Calculated properties

crystal  space group  system  theory  remark  result
orthorhombic Mo2TiSi6  C222, No. 21  neutral Mo monovacancy, 36-atom simulation cell  r²SCAN+SOC  -  density of states N(E) averaged over approximately E_F ± 0.4 eV 0.348 states/eV per atom
orthorhombic ReMoW2S8  Pmm2, No. 25  -  DFT-LDA  -  density of states N(E) averaged over approximately E_F ± 0.4 eV 0.256 states/eV per atom
rhombohedral ordered Ge0.125Si0.875  R3, No. 146  neutral Ge-on-Si antisite (site 1 of 3), 32-atom simulation cell  GFN1-xTB (tight binding)  -  density of states N(E) averaged over approximately E_F ± 0.4 eV 0.217 states/eV per atom
tetragonal ordered In0.5Ga0.5Te  P4/mmm, No. 123  -  rSCAN  -  density of states N(E) averaged over approximately E_F ± 0.4 eV 0.405 states/eV per atom
monoclinic Sn3Ge8C  Pm, No. 6  neutral C interstitial, 24-atom simulation cell  r²SCAN  -  density of states N(E) averaged over approximately E_F ± 0.4 eV 0.162 states/eV per atom
trigonal Al2LaGe2  P-3m1, No. 164  Sb dopant on a Ge site, on 1 of 12 sublattice sites  LAK  -  density of states N(E) averaged over approximately E_F ± 0.4 eV 0.346 states/eV per atom
hexagonal MoNbS4  P-6m2, No. 187  In dopant on a Nb site, on 1 of 4 sublattice sites  GFN1-xTB (tight binding)  doubtful: it relaxed to a cell whose proportions differ from the given one's by over 8%  density of states N(E) averaged over approximately E_F ± 0.4 eV 0.497 states/eV per atom
ThNiIn  P31m  Al substituting for In, 1 in 9  GGA-PBEsol  -  density of states N(E) averaged over approximately E_F ± 0.4 eV 0.628 states/eV per atom
trigonal Sn3Ag5PdCo3  P3m1, No. 156  -  GGA-PBE  -  density of states N(E) averaged over approximately E_F ± 0.4 eV 0.725 states/eV per atom; spin polarization P close to the Fermi level -54.35 %; highest spin moment of any atom 1.717 μ_B
zeta′-SnAu5  -  -  AM05  -  density of states N(E) averaged over approximately E_F ± 0.4 eV 0.277 states/eV per atom
tetragonal PbGe3  P-4m2, No. 115  -  r²SCAN  -  density of states N(E) averaged over approximately E_F ± 0.4 eV 0.116 states/eV per atom
monoclinic W3Ta2Ge5Si5  Cm, No. 8  -  r²SCAN  -  density of states N(E) averaged over approximately E_F ± 0.4 eV 0.223 states/eV per atom
trigonal SnIn2Ag9  P-3m1, No. 164  Hg dopant on an In site, x_Hg = 25%  GGA-PBE  -  density of states N(E) averaged over approximately E_F ± 0.4 eV 0.292 states/eV per atom
hexagonal MoTaS2Te2  P-6m2, No. 187  Sc dopant on a Mo site, on 1 of 4 sublattice sites  GGA-PBEsol  doubtful  density of states N(E) averaged over approximately E_F ± 0.4 eV 0.685 states/eV per atom
trigonal GaBSb2  P3m1, No. 156  neutral Ga monovacancy (site 2 of 2), 32-atom simulation cell  GGA-PBEsol  -  density of states N(E) averaged over approximately E_F ± 0.4 eV 0.160 states/eV per atom
WMoTe4  Pmn21  -  DFT-LDA  -  density of states N(E) averaged over approximately E_F ± 0.4 eV 0.342 states/eV per atom